First-principles data

Calculations on F on O's site next to La on Hf's site in monoclinic HfO2 (P21/c) (charge -1, spin 1/2, on the O site with 3 Hf at a mean 2.08 Å, about C1 symmetry, nucleus: Hf with 7 O at 2.07 to 2.25 Å, 3.17 Å from the atom with the most spin) with PBEsol on HSE06 geometries (remark: this charge is never the stable one) yield a local spin population from Voronoi analysis of 0.151 electrons. Calculations on a C-on-Si antisite defect paired with substitutional Al on the Si site in 3C-SiC (F-43m, cubic) (3C polytype, charge 0, spin 1/2, about Cs symmetry, nucleus: Si with 4 C at 1.88 to 1.93 Å, 3.31 Å from the atom with the most spin, mean of 2 alike) with PBEsol on HSE06 geometries yield a local spin population from Voronoi analysis of 0.000 electrons. Calculations on a substitutional Se dopant paired with a substitutional Se dopant in diamond cubic Si (Fd-3m, cubic) (charge +1, spin 1/2, about D3d symmetry, nucleus: Si with 4 Si at 2.35 to 2.37 Å, 2.35 Å from the atom with the most spin, mean of 12 alike) with r²SCAN on HSE06 geometries (remark: probably depends on the cell's size; sensitive to the k-mesh) yield a local spin population from Voronoi analysis of 0.008 electrons. With hybrid DFT (HSE06), we obtain for substitutional Fe on the In site in zinc-blende InP (F-43m, cubic) (charge -1, spin 2, about D2d symmetry, nucleus: Fe with 4 P at 2.43 Å, part of the defect and with the most spin) a local spin population from Voronoi analysis of 3.669 electrons, a Ns↑ − Ns↓ in the atom's PAW sphere of 0.028 electrons, an integrated p spin density inside the atomic PAW sphere of 0.053 electrons and a d-projected spin magnetization within the atom's PAW sphere of 3.414 electrons. With PBEsol on HSE06 geometries, we obtain for a vacancy on the As sublattice paired with a Ga-on-As antisite defect in cubic GaAs (charge 0, spin 1/2, about C1 symmetry, nucleus: As with 4 Ga at 2.45 to 2.47 Å, 4.21 Å from the atom with the most spin) a local spin population from Voronoi analysis of 0.022 electrons. Calculations on substitutional Zr on the Al site paired with substitutional Si on the Al site in w-AlN (charge 0, spin 1, about C1 symmetry, nucleus: Zr with 5 N at 2.12 to 2.67 Å, part of the defect and with the most spin) with PBEsol on HSE06 geometries yield a local spin population from Voronoi analysis of 0.945 electrons. Calculations on Al on Hf's site next to interstitial H in HfZrO4 (Pc) (polar orthorhombic phase, Hf and Zr in alternate (001) planes, charge -1, spin 1/2, about C1 symmetry, nucleus: Zr with 7 O at 2.07 to 2.25 Å, 3.54 Å from the atom with the most spin) with hybrid DFT (HSE06) (remark: this charge is never the stable one) yield a local spin population from Voronoi analysis of 0.023 electrons, a Ns↑ − Ns↓ in the atom's PAW sphere of 0.005 electrons and a d-projected spin magnetization within the atom's PAW sphere of 0.017 electrons. Calculations on O in an interstitial position paired with a substitutional N dopant in diamond-cubic Ge (at the measured lattice, charge 0, spin 1/2, about C1 symmetry, nucleus: Ge with 4 Ge at 2.45 Å, 4.01 Å from the atom with the most spin) with r²SCAN on HSE06 geometries yield a local spin population from Voronoi analysis of 0.036 electrons. With DD-PBE0 on HSE06 geometries, we obtain for substitutional Y on the La site paired with substitutional Ge on the La site in hexagonal La2O3 (P-3m1, trigonal) (charge 0, spin 1/2, about Cs symmetry, nucleus: La with 7 O at 2.37 to 2.83 Å, 3.87 Å from the atom with the most spin, mean of 2 alike) (remark: this charge is never the stable one) a local spin population from Voronoi analysis of 0.004 electrons. With r²SCAN on HSE06 geometries, we obtain for a substitutional Sb dopant in diamond (C) (charge 0, spin 1/2, about C3v symmetry, nucleus: C with 3 C at 1.51 Å and 1 Sb at 1.89 Å, 1.89 Å from the atom with the most spin) (remark: the cell is far too small for this state) a local spin population from Voronoi analysis of 0.012 electrons. Calculations on a vacancy on the O sublattice paired with substitutional B on the Si site in hafnon (HfSiO4) (charge 0, spin 1/2, about Cs symmetry, nucleus: Hf with 7 O at 2.10 to 2.29 Å, 3.61 Å from the atom with the most spin) with PBEsol on HSE06 geometries yield a local spin population from Voronoi analysis of 0.259 electrons. With DD-PBE0 on HSE06 geometries, we obtain for Si on Ga's site next to a vacancy of P in zinc-blende GaP (F-43m) (charge -1, spin 1/2, about C1 symmetry, nucleus: Ga with 4 P at 2.35 to 2.37 Å, 4.0 Å from the atom with the most spin) (remark: a lower, rearranged state exists) a local spin population from Voronoi analysis of 0.024 electrons. Calculations on H in an interstitial position paired with substitutional Cl on the O site in monoclinic ZrO2 (P21/c, monoclinic) (charge -1, spin 1/2, on the O site with 3 Zr at a mean 2.09 Å, about C1 symmetry, nucleus: Zr with 6 O at 2.12 to 2.30 Å and 1 Cl at 2.47 Å, with the most spin) with PBEsol on HSE06 geometries yield a local spin population from Voronoi analysis of 0.314 electrons. With PBEsol on HSE06 geometries, we obtain for La on Al's site next to La on Al's site in alpha-Al2O3 (R-3c) (charge +1, spin 1/2, about C1 symmetry, nucleus: La with 10 O at 2.15 to 3.01 Å, part of the defect, 4.11 Å from the atom with the most spin) a local spin population from Voronoi analysis of 0.039 electrons.